Calculated properties

Task: estimate the r2SCAN result for PdAl [P213].
Answer: Pd RMS displacement per axis at 298 K 0.070 Å and Al RMS displacement per axis at 298 K 0.077 Å

Task: estimate the r2SCAN+rVV10 result for Sr2Ca3Sb4 [P2_1/c, #14].
Answer: Sr RMS displacement per axis at 298 K 0.117 Å, Ca RMS displacement per axis at 298 K 0.110 Å and Sb RMS displacement per axis at 298 K 0.106 Å